Al diffusion along the (10-11)[1-210] symmetric tilt grain boundary in hcp Ru
functional: r2SCAN meta-GGA
remark: this method missed its lab check
migration energy of the Al–vacancy pair on Ru sites along [1-210]: 1.90 eV
migration energy of the Al–vacancy pair on Ru sites along [10-1-2]: 2.53 eV